Calculated properties

crystal; symmetry; theory; remark; result
CuLuO2; #166; MACE-MPA-0 (machine-learned potential); -; "elastic constant C44 21.39 GPa; Poisson's ratio (Hill average) 0.352"
IrLuSi3; #107; PET-OMat-S (machine-learned potential); -; "elastic constant C44 51.51 GPa; Poisson's ratio (Hill average) 0.347; longitudinal speed of sound in a polycrystal 4.640 km/s; transverse speed of sound in a polycrystal 2.243 km/s; elastic Debye temperature 292.8 K"
NiHfSrAs2; #119; DFT-PBEsol; -; "elastic constant C44 21.42 GPa; Poisson's ratio (Hill average) 0.323; longitudinal speed of sound in a polycrystal 3.795 km/s; transverse speed of sound in a polycrystal 1.942 km/s; elastic Debye temperature 235.2 K"
CdSnSSe; P-6m2; rev-vdW-DF2; -; "elastic constant C44 8.13 GPa; Poisson's ratio (Hill average) 0.386; longitudinal speed of sound in a polycrystal 3.684 km/s; transverse speed of sound in a polycrystal 1.590 km/s; elastic Debye temperature 183.2 K"
CdAu2GeTe4; #82; SevenNet-l3i5 (machine-learned potential); -; "elastic constant C44 14.36 GPa; highest zone-centre vibration of the computed cell 185.8 cm⁻¹; Poisson's ratio (Hill average) 0.394; longitudinal speed of sound in a polycrystal 2.885 km/s; transverse speed of sound in a polycrystal 1.208 km/s; elastic Debye temperature 127.1 K"
Ti2Ba3Se6; #139; DFT-PBEsol; -; "elastic constant C44 14.66 GPa; Poisson's ratio (Hill average) 0.301; longitudinal speed of sound in a polycrystal 3.830 km/s; transverse speed of sound in a polycrystal 2.042 km/s; elastic Debye temperature 223.8 K"
AlWTi2; #123; PET-OMAD-S (machine-learned potential); -; "elastic constant C44 67.11 GPa; Poisson's ratio (Hill average) 0.313; longitudinal speed of sound in a polycrystal 5.184 km/s; transverse speed of sound in a polycrystal 2.704 km/s; elastic Debye temperature 359.1 K"
CrCu2Pd; P4/mmm; MACE-MPA-0 (machine-learned potential); -; "elastic constant C44 85.32 GPa; Poisson's ratio (Hill average) 0.318; longitudinal speed of sound in a polycrystal 4.909 km/s; transverse speed of sound in a polycrystal 2.535 km/s; elastic Debye temperature 353.3 K"
Mo3Nb5; #123; PET-OMat-S (machine-learned potential); -; "elastic constant C44 29.64 GPa; Poisson's ratio (Hill average) 0.393; longitudinal speed of sound in a polycrystal 5.347 km/s; transverse speed of sound in a polycrystal 2.243 km/s; elastic Debye temperature 292.3 K"
Hg2Cd3STe4; #160; PET-OMAD-S+D3(BJ) (machine-learned potential); -; "elastic constant C44 10.55 GPa; Poisson's ratio (Hill average) 0.383; longitudinal speed of sound in a polycrystal 3.074 km/s; transverse speed of sound in a polycrystal 1.340 km/s; elastic Debye temperature 143.1 K"
ZnMo2C; #187; PET-OMAD-S (machine-learned potential); -; "elastic constant C44 104.2 GPa; Poisson's ratio (Hill average) 0.292; longitudinal speed of sound in a polycrystal 6.137 km/s; transverse speed of sound in a polycrystal 3.327 km/s; elastic Debye temperature 473.8 K"
BaMgSi3; I-4m2; PET-OMAD-S (machine-learned potential); doubtful: it relaxed to a cell whose proportions differ from the given one's by over 8%; "elastic constant C44 14.73 GPa; Poisson's ratio (Hill average) 0.336; longitudinal speed of sound in a polycrystal 4.589 km/s; transverse speed of sound in a polycrystal 2.282 km/s; elastic Debye temperature 273.6 K"
CdBe5S5Se; P3m1; PET-OMAD-S (machine-learned potential); -; "elastic constant C44 36.12 GPa; Poisson's ratio (Hill average) 0.267; longitudinal speed of sound in a polycrystal 6.418 km/s; transverse speed of sound in a polycrystal 3.621 km/s; elastic Debye temperature 474.4 K"
InScO3; R32; PET-MAD-S 1.6+D3(BJ) (machine-learned potential); -; "elastic constant C44 80.28 GPa; Poisson's ratio (Hill average) 0.314; longitudinal speed of sound in a polycrystal 7.090 km/s; transverse speed of sound in a polycrystal 3.690 km/s; elastic Debye temperature 535.1 K"
Ba2V2Se2OF2; I4/mmm; MACE-MPA-0 (machine-learned potential); not the ground state; "elastic constant C44 51.89 GPa; Poisson's ratio (Hill average) 0.268; longitudinal speed of sound in a polycrystal 5.184 km/s; transverse speed of sound in a polycrystal 2.917 km/s; elastic Debye temperature 353.8 K"
Zn2Cd6SSe7; #156; Stillinger-Weber (force field); -; "elastic constant C44 26.82 GPa; Poisson's ratio (Hill average) 0.270; longitudinal speed of sound in a polycrystal 4.236 km/s; transverse speed of sound in a polycrystal 2.378 km/s; elastic Debye temperature 266.0 K"
Zn2Ca3Eu; #99; PET-OMat-S (machine-learned potential); -; "elastic constant C44 17.84 GPa; Poisson's ratio (Hill average) 0.207; longitudinal speed of sound in a polycrystal 3.507 km/s; transverse speed of sound in a polycrystal 2.131 km/s; elastic Debye temperature 223.3 K"
B2 GaCo; -; DFT-PBEsol; -; "elastic constant C44 123.3 GPa; Poisson's ratio (Hill average) 0.334; longitudinal speed of sound in a polycrystal 5.696 km/s; transverse speed of sound in a polycrystal 2.841 km/s; elastic Debye temperature 421.1 K"
GaZnSbTe; #160; PET-MAD-S 1.6 (machine-learned potential); -; "elastic constant C44 22.87 GPa; Poisson's ratio (Hill average) 0.262; longitudinal speed of sound in a polycrystal 3.814 km/s; transverse speed of sound in a polycrystal 2.166 km/s; elastic Debye temperature 233.7 K"
AlIn3Sb2As2; #160; PET-OMat-S (machine-learned potential); -; "elastic constant C44 19.67 GPa; Poisson's ratio (Hill average) 0.292; Vickers hardness (empirical estimate) 3.183 GPa; longitudinal speed of sound in a polycrystal 3.765 km/s; transverse speed of sound in a polycrystal 2.040 km/s; elastic Debye temperature 214.9 K"
LiAgSrGe2; #119; PET-OMat-S (machine-learned potential); -; "elastic constant C44 40.58 GPa; Poisson's ratio (Hill average) 0.215; longitudinal speed of sound in a polycrystal 4.106 km/s; transverse speed of sound in a polycrystal 2.474 km/s; elastic Debye temperature 292.5 K"
CuRh2ScB; #123; PET-OMat-S (machine-learned potential); -; "elastic constant C44 14.35 GPa; Poisson's ratio (Hill average) 0.364"
Al5In2P3Sb4; #160; SevenNet-0 (machine-learned potential); -; "elastic constant C44 15.65 GPa; Poisson's ratio (Hill average) 0.335; Vickers hardness (empirical estimate) 2.938 GPa; longitudinal speed of sound in a polycrystal 4.390 km/s; transverse speed of sound in a polycrystal 2.188 km/s; elastic Debye temperature 241.9 K"
V3MoN4; P-6m2; PET-OMAD-S (machine-learned potential); -; "elastic constant C44 229.8 GPa; Poisson's ratio (Hill average) 0.207; longitudinal speed of sound in a polycrystal 9.398 km/s; transverse speed of sound in a polycrystal 5.711 km/s; elastic Debye temperature 912.0 K"